First-principles data

| Compound | Case | Method | Remark | Result |
|---|---|---|---|---|
| gaseous ZrOF | name: fluorooxozirconium | B2GP-PLYP-D3(BJ)//ωB97X-D3(BJ) | not checked against measurements | vertical ionization potential 7.19 eV; adiabatic ionization potential 7.17 eV; vertical EA 1.38 eV; adiabatic electron affinity (EA_a) 1.45 eV; E(neutral) − E(anion) at the anion's equilibrium geometry 1.46 eV |
| non-crystalline In–Ga–Zn oxide with [In]:[Ga]:[Zn] = 1:3:2 | In atom (bonded to 5 O at 2.08 to 2.30 Å), quenched sample no. 7, free of defects | LAK on r2SCAN geometries | such values missed their lab check, which had only other elements; a learned potential made the glass | ¹¹⁵In quadrupolar coupling constant C_Q 170 MHz |
| adsorbed SiH<sub>3</sub>SiHSiH<sub>3</sub> on Co/Si-terminated CoSi<sub>2</sub>(110) | - | r2SCAN+rVV10//rev-vdW-DF2 | the same calculation in rev-vdW-DF2 missed its lab check; an adsorbate has partly split; some starts fell apart, so it may be short-lived | formation energy referenced to gas-phase SiH<sub>4</sub> and H<sub>2</sub> -2.76 eV |
| a-SiO<sub>2</sub> with a surface OH coverage of 4.1 per nm² | RuO4 adsorbed on a full inhibitor layer of butyl(dimethylamino)dimethylsilane (bound by SiMe2(nBu)(NMe2) + H* → SiC6H15* + C2H7N; 2.1 per nm²), less one molecule per cell,, A = 1.45 nm² per cell | transition-state theory on HSE06-D3(BJ)//r2SCAN+rVV10 | not checked against measurements; one patch of a glass that a learned potential made; the slab has a lower form; with estimated vibrations | molecular desorption activation energy from the local Arrhenius slope at 250 °C 0.46 eV; log10[k<sub>des</sub>,mol (s⁻¹)] at 150 °C 9.9; log10[k<sub>des</sub>,mol (s⁻¹)] at 250 °C 11.0; log10[k<sub>des</sub>,mol (s⁻¹)] at 350 °C 11.7 |
| Ge_3≡Ge• + Cl near the Al<sub>2</sub>O<sub>3</sub>/Ge(001) interface | interface 2 (lower Ge(001) face in contact with Al<sub>2</sub>O<sub>3</sub>), 0.5 Å into the Ge | DFT (r2SCAN) | one site in one model; shallow levels aren't counted; a lower structure may be missing | q for all E<sub>F</sub> within the Ge band gap 0.00 e |
| aqueous scission of the titanium–oxygen bond in TiF<sub>3</sub>-OTi(OH)<sub>3</sub> (a molecular model for TiO<sub>2</sub>) by HF in the presence of H<sub>3</sub>O⁺ | 1 M pre-complexed etchant, +3 explicit H2O, new metal-ligand bond forms first | LC-ωPBE-D3(BJ)/SMD//B3LYP-D4 | this method missed its lab check; the change with temperature is unreliable; the metal has fewer neighbors than in many solids, so may react far more easily than its film; the metal may hold too few waters; ωB97M-V's barriers on metals are below measured ones; forms with a further bridge, which can be much lower, were left out | log₁₀(k<sub>TST</sub>/s⁻¹) per bond (80 °C, [preassociated etchant] = 1 M) 7.9 |
| non-crystalline In–Ga–Zn oxide with [In]:[Ga]:[Zn] = 3:1:1 | O atom (bonded to 1 In and 2 Ga; 1.79 Å from the defect) at interstitial H (charge +1; as a hydroxyl; nearest metals In at 2.6 Å, In at 2.7 Å, In at 2.8 Å, Ga at 2.8 Å and In at 3.0 Å) | LAK on r2SCAN geometries | such values missed their lab check; a learned potential made the glass | ¹⁷O NMR quadrupolar coupling parameter C_Q 3.06 MHz |
| RhCl(CO)<sub>2</sub>* + Si* -> Rh(CO)<sub>2</sub>* + SiCl* on Rh (111) | - | rev-vdW-DF2 | this method missed its lab check | activation energy relative to the separately adsorbed reactants 0.42 eV |
| (11-20) 180° domain wall in wurtzite GaP | armchair-oriented inversion boundary | r2SCAN+rVV10 | not checked against measurements; small changes of the gap are unreliable | computed energy gap (of a single domain, on the supercell's k-mesh) 1.74 eV; computed energy gap (with the walls, on the supercell's k-mesh) 1.74 eV; valence band maximum relative to that of a single domain -0.03 eV; conduction band edge relative to a single domain's -0.03 eV |
| carrollite (CuCo<sub>2</sub>S<sub>4</sub>) | crystal structure from r2SCAN | r2SCAN + Boltzmann transport with a constant mean free path | this method missed its lab check | apparent carrier conc. n<sub>Hall</sub> at 295 K (from magnitude of avg. R<sub>H</sub>) 1.27 ×10²² cm⁻³; Hall mobility per nm of mean free path at 295 K 2.43 cm²/Vs |
| non-crystalline RuO<sub>2</sub> skin on Ru(0001) carrying 3.8 OH groups per nm² (native oxide of ruthenium, modelled) | acetylacetone (enol) adsorbed, A = 1.57 nm² per cell | RPBE//r2SCAN+rVV10 | not checked against measurements; its electronic state is in doubt; one patch of a glass that a learned potential made | molecular adsorption energy (negative if bound) 0.66 eV |
| one Pd atom on free-standing monolayer 1H-MoSe2 with a vacancy of one Mo and three of its Se neighbours (cut from the upper face) | where it lands from above, in a periodic sheet of 77 atoms | r2SCAN+rVV10 | - | absolute HOMO level on the vacuum scale, atom side -5.35 eV; E<sub>LUMO</sub> − E<sub>vac</sub> (atom side) -4.90 eV |
| polar orthorhombic (Pca21) HfO2 with Ba on 6.25% of the cation sites and Mo on 6.25% of the cation sites | stress-free, one quasi-random Hf28Ba2Mo2O64 cell | DFT (PBEsol) | not checked against measurements | direction-averaged optical permittivity 5.43 |
| the aqueous cleavage of the Si-Si bond of Si(OH)F2-SiH3 (a cluster model of silicon) by HF | 3 further explicit waters, etchant at 1 mol/L, associative path | ωB97M-V/SMD//B3LYP-D4 | this method missed its lab check | electronic energy of the reactant complex relative to the isolated reactants -29.9 kJ mol⁻¹; E<sub>elec</sub> rel. to isolated reactants (TS1, Si-F formation, 2 × H transfer) -20.8 kJ mol⁻¹; first-intermediate (adduct) electronic energy relative to the free reactants -49.5 kJ mol⁻¹; ΔE‡_elec (separated reactants → TS2, Si–Si bond rupture) 42.6 kJ mol⁻¹; electronic energy of the second intermediate (bond cleaved, new group on the central atom) relative to the separated reactants 31.4 kJ mol⁻¹; electronic energy of TS3 (3 H transfers) relative to the separated reactants 33.8 kJ mol⁻¹ |
| interfacial O at coincident Mo(001)/TiN(001) | one solute atom per 0.79 nm², with TiN strained -0.7% and -0.7% to fit a 8:9 surface-cell match at 45° rotation | RPBE | the same calculation in r2SCAN missed its lab check; an idealized interface, with no sites tried inside the TiN | change in Griffith work of interfacial separation per solute atom (Rice-Wang, negative if embrittling), solute on the molybdenum fracture surface -1.77 eV |
| the bcc Mo(110) / MnP-type NiSi(010) junction | listed from the bottom up, matched at 12:3 surface cells, strained by up to 1%, each crystal's close-packed rows turned from the last one's by 22° | DFT (r2SCAN) | an idealized interface | lower molybdenum net Bader charge per unit area 2.4 e/nm²; net areal Bader charge of the upper NiSi layer -2.4 e/nm² |
| the gas-phase dissociative ionization e⁻ + CF2ClBr → CF2Br⁺ + Cl + 2 e⁻ | - | B2GP-PLYP-D3(BJ)//ωB97X-D3(BJ) | this method's mean absolute error is over its lab check's limit | minimum energy thermochemically required for the reaction at 0 K 11.67 eV |
| B1 MgO | missing O atom next to a N atom occupying an O lattice site, charge -1, atom: N with 6 Mg at 2.05 to 2.06 Å, part of the defect | DFT (r2SCAN) | leaves out electrons in basins with no nucleus | ground-state Bader charge of N -2.33 e |
| O vacancy with added 2 H near the interface of amorphous Al2O3 on β-Ga2O3(-201) | within non-crystalline Al<sub>2</sub>O<sub>3</sub>, 1.1 Å from interface no. 1 | DFT (r2SCAN) | one site in one model; this method missed its lab check | O–H bond length in charge state +2 0.965 Å; harmonic ν(O-H) at charge state +2 3743 1/cm; anharmonically corrected O-H stretching frequency, q = +2 3559 1/cm; harmonic O–²H stretching frequency, charge state +2 2725 1/cm; anharmonic ν(O-D), q = +2 2627 1/cm |
| Sn-O bond breaking by HF(aq) in SnO<sub>2</sub> modeled as a Sn(OH)<sub>2</sub>F-OSn(OH)<sub>3</sub> cluster | extra explicit waters: 3, etchant: 1 M, path: new group binds to the metal first | r2SCAN-D4/SMD//B3LYP-D4 | this method missed its lab check; no saddle was found, so a constrained structure stands in for it; includes the metal's uptake of water; the metal may hold too few waters; forms with a further bridge, which can be much lower, were left out | G<sub>rel</sub>(TS2) at 25 °C (Sn–O bond rupture, isolated reactants = 0) -66.5 kJ mol⁻¹ |
| θ-CuAl<sub>2</sub> | Sb atom occupying a Cu lattice site | DFT (r2SCAN) | not checked against measurements | relaxation volume 21.7 Å³; rate of change of formation energy with (001) in-plane biaxial tensile strain -105 meV/%; formation energy change per unit tensile strain under [100] uniaxial stress -33 meV/% |
| single iridium adatom on Ir(111) under a 1.5% biaxial compressive strain | - | r2SCAN+rVV10 | not checked against measurements | ΔE<sub>hop</sub>, easy direction 0.298 eV |
| hydrogen interstitial (H_i) in a-InGaZnO<sub>4</sub> quenched at a rate of 270 K/ps | 168-atom supercell, sample 3, E<sub>F</sub> at the CBM, referenced to ½H<sub>2</sub> | HISS | a learned potential made the glass; not checked against measurements; includes a lasting rearrangement of the glass | formation energy of a hydroxyl with two nearby trapped electrons at the most stable site in charge state -1 -0.11 eV |
| Mo(CO)5 + Si2H6 → Mo(SiH3)2(CO)5 (gas phase, oxidative addition) | - | ωB97X-D3(BJ) | the bond is only partly broken in the product | Si–Si distance of the broken bond in the product 2.72 Å; product Mayer bond order (MBO) for the broken Si–Si bond 0.35; r_Mo–Si (new bond, product geometry) 2.60 Å; Mayer bond order of the new Mo-Si bond in the product 0.63; Hirshfeld (stockholder) charge of molybdenum in the product 0.16 e |
| OH-terminated 4H-SiC(0001) (one OH per surface Si atom) | reaction O-H* + MoF6 → O-MoF5* + HF, 0.98 nm² slab cell, gas phase at 10 Pa | transition-state theory on optB88-vdW//r2SCAN+rVV10 | r2SCAN+rVV10 missed its lab check on sticking probabilities; a higher saddle may lie on the way; an electron probably moves on adsorption; on the hexagonally stacked one of this polytype's two terraces | activation energy of the reaction from the adsorbed state, from the local Arrhenius slope at 250 °C 0.30 eV; log10 of the first-order rate constant for reaction of the adsorbed species, in s⁻¹, at 250 °C 7.0 |
| AlMe3 adsorbed on Ru(0001), with a quarter layer of O in hcp hollows (2×2) | coverage 0.99 per nm², reacted: split into AlC2H6 (on O and Ru) and CH3 (on Ru), 1 Al-C bond opened | r2SCAN+rVV10 | not checked against measurements; counts from the monomer, though the vapour can be largely dimers; other products may be lower | reaction energy for chemisorption from the gas, with reaction at the surface (negative = exothermic) -2.34 eV |
| amorphous InGaZnO<sub>4</sub> with an amorphous Al<sub>2</sub>O<sub>3</sub> overlayer | O atom (bonded to 1 Al at 1.80 Å, 1 Ga at 1.83 Å and 1 In at 2.14 Å; 2.6 Å from the defect's centre; 0.4 Å into the amorphous Al2O3 from the interface) at an O vacancy with added F (charge +1; 2.3 Å into the amorphous Al2O3 from the interface) in a stack | r2SCAN ΔSCF on HSE06 geometries | atoms' shifts narrowly missed their lab check; one small model of the interface; the band offset between the layers probably has the wrong sign | O 1s core-level shift with respect to the mean binding energy in the interior of a-InGaZnO<sub>4</sub> without the defect 0.78 eV |
| S at the Σ9 (114)[1-10] symmetric tilt grain boundary in fcc Cu | one solute atom per 1.08 nm² | DFT (r2SCAN) | this method missed its lab check | minimum segregation energy over all sites, relative to a substitutional site in bulk Cu (negative if bound) -0.51 eV |
| tetragonal (P42/nmc) Hf0.5Zr0.5O2 with Lu on 12.5% of the cation sites and Ta on 12.5% of the cation sites | stress-free, one quasi-random Hf12Zr12Lu4Ta4O64 cell | r2SCAN+rVV10 | - | ECN(Ta) 4.9; average length of bonds to Ta 1.954 Å; ECN(O) 3.2; average length of bonds to O 2.130 Å |
| bare TiN(100) | surface Ti atom (bonded to 5 N, and to O of the adsorbate; 0.1 Å below the adsorbate-free surface's top heavy atom; one of 4 alike) beside intact adsorbed Hf(OMe)4, coverage 0.86 per nm² | r2SCAN ΔSCF on r2SCAN+rVV10 geometries | its lab check passed, but had no case like this; its calibration, in a metal, may not carry over | Ti 2p3/2 core-electron binding energy (CEBE) from E<sub>F</sub> on a scale anchored to one measured line 454.81 eV |
| near-interface oxygen vacancy in a-HfO<sub>2</sub>/a-InGa<sub>3</sub>Zn<sub>2</sub>O<sub>8</sub> | d = 0.9 Å from interface 2 into a-HfO<sub>2</sub>, first shell 2 Hf / 1 Zn | hybrid DFT (HSE06) | one site in one model; shallow levels aren't counted; a lower structure may be missing | equilibrium charge state over the entire bandgap of amorphous InGa<sub>3</sub>Zn<sub>2</sub>O<sub>8</sub> 2 e |
| gaseous MoOF4⁻ | doublet, anion of: tetrafluorooxomolybdenum | ωB97X-D3(BJ) | - | Mo partial atomic charge (Hirshfeld) 0.81 e; O partial atomic charge (Hirshfeld) -0.39 e; Hirshfeld charge per F atom -0.36 e; Hirshfeld atomic spin population of molybdenum 0.85; Hirshfeld atomic spin population of oxygen -0.04; Hirshfeld spin on each F 0.05 |